We ran r2SCAN on La3Pd2Cu (space group #11) and found that its 3d orbital population per Cu atom (occupied states) is 9.7 and its band center ε_3d − EF of occupied Cu states is -3.11 eV.

We ran r2SCAN on La3PtAg2 (space group #65) and found that its 5d orbital population per La atom (occupied states) is 2.2, its band center ε_5d − EF of occupied La states is -2.08 eV, its 4f orbital population per La atom (occupied states) is 0.2, its band center ε_4f − EF of occupied La states is -1.93 eV, its 5d orbital population per Pt atom (occupied states) is 8.9 and its band center ε_5d − EF of occupied Pt states is -3.42 eV.

When Mg2Pt4Si3 (space group #64) is calculated with r2SCAN, the 5d orbital population per Pt atom (occupied states) is 9.1, the band center ε_5d − EF of occupied Pt states is -4.46 eV, the 3p orbital population per Si atom (occupied states) is 3.0 and the band center ε_3p − EF of occupied Si states is -4.89 eV.

We ran r2SCAN on Ag2GaS3 (space group #9) and found that its 4d orbital population per Ag atom (occupied states) is 9.7, its band center ε_4d − EF of occupied Ag states is -3.44 eV, its 4s orbital population per Ga atom (occupied states) is 1.0, its band center ε_4s − EF of occupied Ga states is -8.06 eV, its 4p orbital population per Ga atom (occupied states) is 1.7 and its 3p orbital population per S atom (occupied states) is 4.7.

When Zr5Fe2 (space group #15) is calculated with r2SCAN, the 4d orbital population per Zr atom (occupied states) is 3.1, the band center ε_4d − EF of occupied Zr states is -1.79 eV, the 3d orbital population per Fe atom (occupied states) is 6.9 and the band center ε_3d − EF of occupied Fe states is -1.86 eV.

We ran r2SCAN+rVV10 on Sn4PoSe3 (space group #6) and found that its 5s orbital population per Sn atom (occupied states) is 1.8, its normalized first moment of the occupied Sn 5s projected density of states about the VBM is -6.35 eV, its 5p orbital population per Sn atom (occupied states) is 1.9, its 6p orbital population per Po atom (occupied states) is 4.2, its normalized first moment of the occupied Po 6p projected density of states about the VBM is -2.71 eV and its 4p orbital population per Se atom (occupied states) is 4.5.

We ran r2SCAN on Ca2ScAlSe5 (space group #36) and found that its 3d orbital population per Sc atom (occupied states) is 1.6, its 3p orbital population per Al atom (occupied states) is 1.7, its 4p orbital population per Se atom (occupied states) is 5.0 and its normalized first moment of the occupied Se 4p projected density of states about the VBM is -2.03 eV.

When Rb2InMoF6 (space group Fm-3m) is calculated with r2SCAN+U, the 4d orbital population per Mo atom (occupied states) is 3.9, the normalized first moment of the occupied Mo 4d projected density of states about the VBM is -2.72 eV, the 2p orbital population per F atom (occupied states) is 5.7 and the normalized first moment of the occupied F 2p projected density of states about the VBM is -4.62 eV.